* FeI2 (C2/m): r2SCAN+U+rVV10 electrons per atom (filled shells, Fe 3d) 6.3, band centre from the valence band top (filled shells, Fe 3d) -3.97 eV, electrons per atom (filled shells, I 5p) 5.5, band centre from the valence band top (filled shells, I 5p) -1.93 eV
* CeBi2Cu2O4S2 (I4/mmm): r2SCAN electrons per atom (filled shells, Bi 6p) 1.4, band centre from the Fermi level (filled shells, Bi 6p) -5.26 eV, electrons per atom (filled shells, Cu 3d) 9.7, band centre from the Fermi level (filled shells, Cu 3d) -2.08 eV, electrons per atom (filled shells, O 2p) 4.8, band centre from the Fermi level (filled shells, O 2p) -4.22 eV
* TlCd₂NpO₆ (R3): r2SCAN electrons per atom (filled shells, Np 6d) 1.8, band centre from the valence band top (filled shells, Np 6d) -4.02 eV, electrons per atom (filled shells, Np 5f) 3.5, band centre from the valence band top (filled shells, Np 5f) -2.40 eV, electrons per atom (filled shells, O 2p) 4.7, band centre from the valence band top (filled shells, O 2p) -2.61 eV
* AgPSe3F6 (C2/m): r2SCAN+rVV10 electrons per atom (filled shells, F 2p) 5.6, band centre from the valence band top (filled shells, F 2p) -5.27 eV
* Ho₄N₂S₃ (C2/m): r2SCAN electrons per atom (filled shells, Ho 5d) 1.6, band centre from the valence band top (filled shells, Ho 5d) -2.31 eV, electrons per atom (filled shells, N 2p) 4.1, band centre from the valence band top (filled shells, N 2p) -1.28 eV, electrons per atom (filled shells, S 3p) 4.8, band centre from the valence band top (filled shells, S 3p) -2.64 eV
* La₆InBi₂Te₃ (C2/m): r2SCAN+rVV10 electrons per atom (filled shells, La 5d) 2.1, band centre from the Fermi level (filled shells, La 5d) -2.42 eV, electrons per atom (filled shells, La 4f) 0.1, band centre from the Fermi level (filled shells, La 4f) -1.86 eV, electrons per atom (filled shells, In 5s) 1.2, band centre from the Fermi level (filled shells, In 5s) -4.96 eV
* Co₂Si₃ (P4̄c2): r2SCAN electrons per atom (filled shells, Co 3d) 8.0, band centre from the Fermi level (filled shells, Co 3d) -2.85 eV, electrons per atom (filled shells, Si 3p) 2.7, band centre from the Fermi level (filled shells, Si 3p) -5.28 eV
* ScZr₅N₆ (C2/m): r2SCAN electrons per atom (filled shells, Sc 3d) 1.5, band centre from the Fermi level (filled shells, Sc 3d) -4.27 eV, electrons per atom (filled shells, Zr 4d) 2.4, band centre from the Fermi level (filled shells, Zr 4d) -4.27 eV, electrons per atom (filled shells, N 2p) 4.2, band centre from the Fermi level (filled shells, N 2p) -5.14 eV
* Tl₃DySb₂S₆ (C2/m): r2SCAN+rVV10 electrons per atom (filled shells, Tl 6s) 1.9, band centre from the valence band top (filled shells, Tl 6s) -4.49 eV, electrons per atom (filled shells, Tl 6p) 1.0, electrons per atom (filled shells, Dy 5d) 1.8, electrons per atom (filled shells, Sb 5s) 1.9, band centre from the valence band top (filled shells, Sb 5s) -7.81 eV
* InGeF₃ (P2₁): r2SCAN+rVV10 electrons per atom (filled shells, Ge 4p) 1.1, band centre from the valence band top (filled shells, Ge 4p) -4.28 eV, electrons per atom (filled shells, F 2p) 5.6, band centre from the valence band top (filled shells, F 2p) -4.88 eV
* MnPd₆Ga₅ (Cmmm): r2SCAN electrons per atom (filled shells, Ga 4p) 2.2, band centre from the Fermi level (filled shells, Ga 4p) -4.16 eV
* Ca5SiO4(PO4)2 (P212121): r2SCAN electrons per atom (filled shells, Si 3p) 0.9, band centre from the valence band top (filled shells, Si 3p) -3.14 eV, electrons per atom (filled shells, P 3p) 1.0, band centre from the valence band top (filled shells, P 3p) -5.05 eV, electrons per atom (filled shells, O 2p) 5.2, band centre from the valence band top (filled shells, O 2p) -2.32 eV